DFT results

The reaction O-H* + ZrCp(NMe2)3 → O-Zr(C5H5)(NMe2)2* + HNMe2 (ZrCp(NMe2)3 = (cyclopentadienyl)tris(dimethylamido)zirconium) at a full inhibitor layer of (dimethylamino)trimethylsilane (bound by SiMe3(NMe2) + H* → SiC3H9* + C2H7N; 2.8 per nm²) on a-SiO$_{2}$ (4.1 OH/nm²) (1.45 nm² supercell) was studied in r2SCAN+rVV10 (remark: an unconfirmed saddle; one patch of a glass that a learned potential made; the slab has a lower form), where its Bader charge on the reacting O atom in the transition state equals -1.54 e and its Bader charge on the reacting Zr atom in the transition state equals 2.29 e.

Within r2SCAN+rVV10, the reaction O-H* + InCp → O-In* + CpH (InCp = (cyclopentadienyl)indium) at a full inhibitor layer of (dimethylamino)trimethylsilane (bound by SiMe3(NMe2) + H* → SiC3H9* + C2H7N; 2.5 per nm²), less one molecule per cell, on amorphous HfO2 with 6.7 OH per nm² (1.19 nm² cell) (remark: one patch of a glass that a learned potential made) is found to have a Bader charge on the reacting O atom in the transition state of -1.32 e, a Bader charge on the reacting H atom in the transition state of 0.43 e, a Bader charge on the reacting In atom in the transition state of 0.75 e and a Bader charge on the reacting C atom in the transition state of -0.21 e.